Computed values

## CaCu2GeSe4 (I-42m, #121)
r2SCAN meta-GGA results
energy offset between the first and second valence bands: 0.15 eV

## CaFeIrSi2 (I-4m2, #119)
r2SCAN meta-GGA results
formation energy: -0.7 eV per atom

## FeP2TeO8 (P-1, #2)
r2SCAN+U results
highest spin moment in any atom-centred sphere: 3.33 μB

## CsCrF4 (P-62m, #189)
r2SCAN+U results
avg. Bader vol. (Cs): 33.7 Å³
avg. Bader vol. (Cr): 7.5 Å³
avg. Bader vol. (F): 14.8 Å³

## La2Rh3CuSn4 (P-4m2)
r2SCAN meta-GGA results
reflectance at a wavelength of 450 nm: 37 %
reflectance at a wavelength of 550 nm: 47 %
reflectance at a wavelength of 633 nm: 49 %
reflectance at a wavelength of 650 nm: 50 %

## Y2IrCuGa4 (Amm2, #38)
r2SCAN meta-GGA results
modulus of rigidity (G): 57.7 GPa
elastic modulus: 147 GPa
Poisson's ratio ν: 0.27
D_calc: 8.26 g/cc
bulk modulus (K): 104 GPa
elastic anisotropy (universal index): 0.69

## K2ZrCl4F2 (C2/m, #12)
r2SCAN+rVV10 results
CBM effective mass: 2.40 m0

## AgPdO(AsO4) (C2/c)
HSE06 hybrid DFT results
calculated min. direct gap: 1.01 eV
calculated band gap with SOC: 0.72 eV
calculated smallest direct gap including spin–orbit coupling (SOC): 1.01 eV

## Rh4AuZnGa2 (P4/mmm, #123)
r2SCAN meta-GGA results
Re εr at 633 nm wavelength: -0.23
dielectric loss factor ε″ at 633 nm wavelength: 20

## La2PtAuGe4 (Amm2, #38)
r2SCAN meta-GGA results
avg. Bader vol. (La): 22.7 Å³
avg. Bader vol. (Pt): 23.5 Å³
avg. Bader vol. (Au): 23.8 Å³
avg. Bader vol. (Ge): 20.3 Å³

## Ca2Ir3CuSi4 (P-4m2)
r2SCAN meta-GGA results
ε2^inter(3 eV): 8.7
ε2^inter(5 eV): 5.4

## BaPt2Ga (P63/mmc)
r2SCAN meta-GGA results
EFG tensor eigenvalue Vzz for Ba: -17.4 ×10²¹ V/m²
EFG asymmetry parameter η at the Ba site: 0.00
absolute value of the nuclear quadrupole coupling constant of barium: 99.1 MHz
highest NQR transition frequency for Ba: 49.6 MHz
EFG tensor eigenvalue Vzz for Ga: 9.97 ×10²¹ V/m²
EFG asymmetry parameter η at the Ga site: 0.00